Calculated properties

- CrK3MnO8 (space group R3m): DFT (r2SCAN) static dielectric constant κ 7.5